KGdThTe6 (space group #38) / r2SCAN+rVV10 / n(K 3p) per atom summed over filled states 6.0 / mean energy of the filled potassium 3p states measured from the valence band edge -14.27 eV / n(Gd 5d) per atom summed over filled states 2.0 / n(Gd 4f) per atom summed over filled states 7.1 / mean energy of the filled gadolinium 4f states measured from the valence band edge -5.03 eV / n(Th 6d) per atom summed over filled states 2.5
ZnAl2 (space group #139) / r2SCAN meta-GGA / imaginary part of the interband dielectric function at 3 eV 9.0 / imaginary part of the interband dielectric function at 5 eV 1.4
C14H24CuN2O10S4 (space group #2) / r2SCAN+rVV10 / electric field gradient V_zz at N -5.75 ×10²¹ V/m² / η_Q(N) 0.16 / N NQCC (absolute value) 2.84 MHz / highest-frequency N NQR line 2.25 MHz / electric field gradient V_zz at Cu -11.8 ×10²¹ V/m² / η_Q(Cu) 0.15
BaCu2SiS4 (space group I222) / r2SCAN meta-GGA / electron effective mass m* 0.46 m₀